crystal & system & method & remark & result \\
\hline
RuCl₄* → RuCl₃* + Cl* on Ru(0001) precovered with 23.6 B/nm² & 1.02 nm² surface supercell & harmonic transition-state theory on RPBE//rev-vdW-DF2 & the surface itself rearranges; a bond is so stretched that an adsorbate may be little more than its pieces; an adsorbed state may be short-lived; the layer has a lower arrangement that the search missed; the barrier may be far too high, as the path may not begin at the reactant's lowest pose; the layer rearranges into a higher form than its reference, and a lower one may exist; the search may have missed a lower arrangement of the layer; may be too fast, as any rise to the separated fragments isn't counted & log10 of the forward rate constant in s⁻¹ at 200 °C 9.4; log10 of the forward rate constant in s⁻¹ at 300 °C 10.0; log10 of the forward rate constant in s⁻¹ at 400 °C 10.4 \\
reaction Ir(hfac)(CO)2* + O* → Ir(hfac)(CO)* + CO2* on Ir(111) precovered with 5.0 O per nm² & 1.61 nm² cell, hfac: hexafluoroacetylacetonate & harmonic transition-state theory on r2SCAN+rVV10//rev-vdW-DF2 & the same calculation in rev-vdW-DF2 missed its lab check on clean surfaces' barriers; the barrier may be far too high, as the path may not begin at the reactant's lowest pose; the barrier may be too low, as DFT didn't follow the whole path; DFT didn't follow the whole path; may be too fast, as any rise to the separated fragments isn't counted & log10 k$_{fwd}$ (s⁻¹ per site, unit coverages) at 200 °C -11.5; log10 k$_{fwd}$ (s⁻¹ per site, unit coverages) at 300 °C -7.2; log10 k$_{fwd}$ (s⁻¹ per site, unit coverages) at 400 °C -4.2 \\